{"compound": "orthorhombic Al₄FeMn", "space_group": "Cmmm", "system": "(100) face", "method": "DFT (r2SCAN)", "vacuum work function [eV]": 4.33}
{"compound": "cubic GaReV₆", "space_group": "Pm3̄", "system": "(210) face", "method": "DFT (r2SCAN)", "vacuum work function [eV]": 4.15}
{"compound": "Y5S7", "space_group": "C2/m", "system": "(20-3) surface", "method": "r²SCAN+rVV10", "vacuum work function [eV]": 3.89}
{"compound": "cubic Sn₇Ir₃", "space_group": "Im3̄m", "system": "(111) face", "method": "DFT (r2SCAN)", "vacuum work function [eV]": 4.28}
{"compound": "tetragonal Zn₄Pt₂U", "space_group": "P4₂/mnm", "system": "(301) face", "method": "DFT (r2SCAN)", "vacuum work function [eV]": 3.73}
{"compound": "ZrTiAs", "space_group": "I4/mmm", "system": "(112) surface", "method": "r²SCAN+rVV10", "vacuum work function [eV]": 3.87}
{"compound": "orthorhombic Ir₅Nb", "space_group": "Cmmm", "system": "(131) face", "method": "DFT (r2SCAN)", "vacuum work function [eV]": 5.23}
{"compound": "CaPd4Si2", "space_group": "P42/mnm", "system": "(201) surface", "method": "DFT (r2SCAN)", "vacuum work function [eV]": 4.04}